Calculated properties

Crystal & Space group & Case & Theory & Remark & Result \\
\hline
TiPbPBr & - & sheet & HSE06 & doubtful: this k-mesh is coarse for a metal & work function Φ 3.93 eV \\
Sr2TiRuO6 & No. 123 & - & PBE & - & a 3.927 Å; lattice parameter c 7.939 Å; volumetric mass density 5.698 g cm⁻³; mean distance to the closest neighbouring atom 2.120 Å; shortest Sr–neighbor distance in the first coordination shell 2.764 Å; maximum first-shell bond length around strontium 2.820 Å \\
Cd2HgTe3 & C2221 & - & PBE & - & V/N 36.4 Å3/atom \\
2H-LiNbS2 & No. 194 & - & CHGNet 0.3.0 (machine-learned potential) & - & lowest ω_opt(Γ) (< 0 if imaginary) 39.95 cm-1 \\
Ni3Sb & No. 194 & - & LDA & - & near-Fermi-level density of states (DOS, window half-width ≈ 0.2 eV) 0.834 states/eV per atom \\
PbZrSe3 & No. 194 & using the BaZrSe3 cell parameters & PBEsol & doubtful & near-Fermi-level density of states (DOS, window half-width ≈ 0.2 eV) 0.262 states/eV per atom \\
BaZnCd2O4 & No. 123 & - & PBEsol & - & V/N 15.1 Å3/atom \\
MgCuO2 & No. 187 & - & r²SCAN & doubtful: it includes the strain energy of another functional's geometry & formation energy per atom -1.80 eV per atom \\